Calculated properties

crystal  symmetry  case  functional  remark  result
reaction Me-amd* → CH3NC(CH3)NCH2* + H* on Ru(10-15) precovered with 3.0 O per nm²  -  1.35 nm² cell, Me-amd: N,N'-dimethylacetamidinate  r2SCAN+rVV10//rev-vdW-DF2  not checked against measurements  reaction energy (each species adsorbed separately) -0.13 eV
amorphous In-Zn mixed oxide with a molar In-to-Zn ratio of 1:2  -  In atom (bonded to 4 O and 1 H; to 5 O without the defect; 1.84 Å from the defect) at an O vacancy holding two H (charge 0; as two H on metals; the missing O was bonded to 2 In and 1 Zn; nearest metals Zn at 1.8 Å, In at 1.9 Å, In at 2.4 Å, In at 3.1 Å and Zn at 3.6 Å)  LAK on r2SCAN geometries  such values missed their lab check, which had only other elements; a learned potential made the glass  quadrupole coupling C_Q of ¹¹⁵In -199 MHz
diamond-cubic Ge  Fd-3m  In on Ge's site next to a vacancy of Ge, at the measured lattice, charge -2, spin 1/2, about C2h symmetry, nucleus: Ge with 4 Ge at 2.44 to 2.45 Å, 4.13 Å from the atom with the most spin, mean of 4 alike, the lower in isotropic coupling's size of 2 such  r2SCAN on HSE06 geometries  probably depends on the cell's size; sensitive to the k-mesh  net spin on the atom (in its Voronoi cell) 0.019 electrons
polar orthorhombic HfO$_{2}$  Pca2$_{1}$  Ta$_\text{Hf}$-Zr$_\text{Hf}$ complex, charge 0, spin 1/2, about C1 symmetry, nucleus: Hf with 7 O at 2.04 to 2.26 Å, 3.38 Å from the atom with the most spin  HSE06  hardly checked against measurements for such a metal; the electron may be partly the host's own; the isotropic part lacks core polarization  principal ¹⁷⁷Hf hyperfine value (smallest in size) 12.4 MHz; principal ¹⁷⁷Hf hyperfine value (middle in size) 13.3 MHz; principal ¹⁷⁷Hf hyperfine value (largest in size) 13.7 MHz
pristine amorphous Al$_{2}$O$_{3}$ surface  -  one impact of a neutral 25 eV H atom, perpendicular impact, aimed 0.79 Å laterally from an O atom lying 0.6 Å beneath the top and 0.88 Å from an Al atom 1.2 Å beneath the top, 0 K slab  r2SCAN molecular dynamics  not checked against measurements; the slab is thin for this impact; one trajectory, not a mean; a learned potential made the glass  number of the slab's bonds left broken 0.00
Si-I  -  W$_\text{Si}$, charge -1, spin 1/2, about D2d symmetry, nucleus: Si with 4 Si at 2.35 to 2.36 Å, 5.95 Å from the atom with the most spin, mean of 4 alike  HSE06  the isotropic part lacks core polarization  principal ²⁹Si hyperfine value (smallest in size) -1.71 MHz; principal ²⁹Si hyperfine value (middle in size) -1.82 MHz; principal ²⁹Si hyperfine value (largest in size) -2.99 MHz
4H-polytype SiC(0001) with one F atom bonded to each outermost Si  -  etch step (*C)3SiF + F(g) → (*C)2SiF2 + *C• (F• breaking the Si-C back bond, from the Si side), simulation cell with a 0.98 nm² cross-section parallel to the surface  RPBE//r2SCAN+rVV10  not checked against measurements; on the hexagonally stacked one of this polytype's two terraces  adsorption energy before reaction (negative if bound) 0.00 eV; reaction energy (from the separated reactants to the product) -0.78 eV
aqueous HF etching step breaking the Si-O bond of Si(OH)$_{3}$-OSi(CH$_{3}$)$_{3}$ (silylated oxide or low-k film cluster model)  -  associative pathway, 3 additional explicit waters, etchant concentration 1 mol/L  r2SCAN-D4/SMD//B3LYP-D4  this method missed its lab check; in ωB97M-V/SMD it lies below a neighboring minimum, so is no barrier from that side  Gibbs energy of the second transition state relative to the separated reactants (H transfer, 25 °C) 37.4 kJ/mol
low-cristobalite SiO$_{2}$ (101) facet carrying trimethylsilyloxy groups at 2.4/nm² and OH at 2.4/nm²  -  C atom (in a molecule with no bond to the surface; bonded to 4 C; one of 2 alike) of intact adsorbed 2,2,6,6-tetramethyl-3,5-heptanedione (enol), surface coverage 0.61 nm⁻²  r2SCAN+rVV10  one of several forms of this termination  shortest bond length C-C 1.52 Å; longest bond length C-C 1.54 Å; height above the adsorbate-free surface's top heavy atom 0.4 Å
Si on Hf's site near the interface of Hf0.5Zr0.5O2/SiO2 on Si(001)  -  0.8 Å into the amorphous SiO2 from interface 2, the first interface of SiO2 with Hf0.5Zr0.5O2, at a site bonded to 5 O  r2SCAN  one site in one model; one charge is only metastable; includes a wider rearrangement of the stack; not converged with the cell's size; the same calculation in HSE06 missed its lab check  transition level above valence band of Si (0/-1) 2.04 eV; transition level above valence band of Si (0/-2) 1.37 eV
zinc-blende GaP  F-43m  N on P's site next to Si on Ga's site, charge -1, Cs symmetry, local vibrational mode: the 7th highest of 8, in a phonon gap  r2SCAN  -  share of the mode's kinetic energy (on the defect's Si) 0.21; share of the mode's kinetic energy (on a P 2.43 Å from the defect's Si, the higher in share of 2 such) 0.16; share of the mode's kinetic energy (on a P 2.43 Å from the defect's Si, the lower in share of 2 such) 0.13; share of the mode's kinetic energy (on a nearby Ga) 0.06; angle of the motion from a ⟨110⟩ direction (for the defect's Si) 2 degrees
CuCl(110)  -  reaction Cu(NMe3)2* + Cl* → Cu vacancy + CuCl(NMe3)2(g) at a top Cu atom (originally bonded to 3 Cl), 1.60 nm² cell  ωB97M-V//r2SCAN+rVV10  not checked against measurements; the whole slab distorted, so it may not be the real surface  desorption energy of the etch product 2.23 eV
Mo thermal ALD on Mo(110) with Mo(CO)6 as the precursor and H2 as the co-reactant  -  doses: 10 Pa for 2 s then 100 Pa for 10 s, with 5 s purges  a mean-field microkinetic model on RPBE//rev-vdW-DF2 (worse than guessing on published processes)  this model missed its lab check; the model has no sink for the precursor's carbon, so any that stays limits growth; saturation is unsure, as dense layers rebuild the surface; unlimited, CVD-like growth from an endless supply of gas, with solid C favoured  net Mo growth per cycle (300 °C) 450 atoms/nm²; net Mo growth per cycle (400 °C) 1100 atoms/nm²
N on O's site in amorphous Ga-Zn oxide (Ga:Zn = 2:1)  -  mean over 6 sites with 3 Ga around the replaced O  HSE06  a learned potential made the glass; not checked against measurements, and a related check on crystals missed; a single hole may be bound too weakly  effective correlation energy U -0.02 eV
extra Rh atom in amorphous SiO$_{2}$ with one OH group per six Si  -  defect charge 0, ensemble average over cells  DD-PBE0 on r2SCAN geometries  not checked against measurements; the glass is a bond-switching model; a lower path may be missing  barrier to migrate 10 Å from its lowest site 1.73 eV
a-Al$_{3}$O$_{3}$N  -  reaction Al-N + H2 → Al-H + H-N of one molecule with one Al-N bond, lowest value found among bonds of this type  r2SCAN+rVV10  this method missed its lab check on reaction energies; a learned potential made the glass; the search is unsure in glasses with a metal  reaction energy (from the free gas and the empty glass, negative if favourable) 0.02 eV
alpha-Ga$_{2}$O$_{3}$  R$\bar{3}$c  Al$_\text{i}$, direction-averaged, defect charge +3, carrier-phonon scattering not included  PBEsol (partly with r2SCAN force constants) + T-matrix and Boltzmann transport  the same calculation in r2SCAN missed its lab check on dopants that give free carriers; the defect's scattering is probably a little low  threshold defect concentration (lowering the lattice thermal conductivity at 300 K by 10%) 2.6e+19 cm⁻³; threshold defect concentration (lowering the lattice thermal conductivity at 300 K by 50%) 4.6e+20 cm⁻³
reaction Rh(C2H4)2(acac)* → Rh(C2H4)2* + acac* on Rh(111) precovered with 5.1 C2H5 per nm²  -  1.57 nm² cell, acac: acetylacetonate  harmonic transition-state theory on r2SCAN+rVV10//rev-vdW-DF2  the same calculation in rev-vdW-DF2 missed its lab check on clean surfaces' barriers; DFT didn't follow the whole path; the slab's lower magnetic state isn't used; may be too fast, as any rise to the separated fragments isn't counted  log10 of the forward rate constant in s⁻¹ (200 °C) -13.3; log10 of the forward rate constant in s⁻¹ (300 °C) -8.7; log10 of the forward rate constant in s⁻¹ (400 °C) -5.4; log10 of the reaction probability per collision from the gas (300 °C, if the layer doesn't block it) -20.0
reaction HCOOH* → HCO* + OH* on Ir(111) precovered with 1.9 hfac per nm²  -  1.61 nm² cell, hfac: hexafluoroacetylacetonate  optB88-vdW//rev-vdW-DF2  not checked against measurements; the layer rearranges into a higher form than its reference, and a lower one may exist  reaction energy (each species adsorbed separately) 0.18 eV
monoclinic ZrO$_{2}$  -  Mg$_\text{Zr}$-N$_\text{O}$ complex, charge +2, spin 1/2, on the O site with 3 Zr at a mean 2.09 Å, about C1 symmetry, nucleus: Zr with 7 O at 2.04 to 2.47 Å, 3.54 Å from the atom with the most spin  HSE06  -  quadrupole coupling eQVzz/h of ⁹¹Zr -48.3 MHz; field-gradient asymmetry η 0.34; net spin on the atom (in its Voronoi cell) 0.004 electrons; net s spin on the atom (in its PAW sphere) 0.001 electrons; net d spin on the atom (in its PAW sphere) 0.002 electrons
initially bare Cu(110), then modified (added Cl: 8.4 per nm²)  -  recoil ejection of Cu from the surface, kick along the outward normal to the Cu atom, which has 7 Cu-Cu and 2 Cu-Cl bonds to the surface and lies 1.82 Å below the highest atom, 0.72 nm² cell at 0 K  PBEsol on r2SCAN geometries  the same calculation in r2SCAN missed its lab check on differences between elements' cohesive energies  frozen-atom removal energy (to take neutral Cu far away with every atom frozen) 4.79 eV
HBr on H-terminated GaN(0001) with 0.75 ML H relative to the top-layer Ga atoms  -  0.95 intact molecules per nm²  RPBE-D3//r2SCAN+rVV10  not checked against measurements; the slab has an unscreened polarization field; at best metastable, as a reacted form is lower in r2SCAN+rVV10  adsorption energy (negative if bound) -0.17 eV
amorphous In$_{2}$O$_{3}$  -  O atom (bonded to 3 In; 3.00 Å from the defect) at an O vacancy holding two H (charge 0; as two H on metals; the missing O was bonded to 4 In; nearest metals In at 2.1 Å, In at 2.2 Å, In at 2.4 Å, In at 2.9 Å and In at 3.9 Å)  HSE06 on r2SCAN geometries  such values missed their lab check; a learned potential made the glass  quadrupole coupling C_Q of ¹⁷O 4.16 MHz
the reactant complex of the gas-phase reaction Ru(C2H5)Cp(CO)2 + Si(NH2)(OSiH3)3 → Ru(NH2)Cp(CO)2 + Si(OSiH3)3(CH2CH3)  -  singlet; second reactant: a molecular model of an amino group on oxide; surface modeled: silicon oxynitride  ωB97X-D3(BJ)  -  entropy at 298 K and 1 bar relative to the separated reactants -204.7 J/(mol K); total Hirshfeld charge on the first reactant's atoms 0.08 e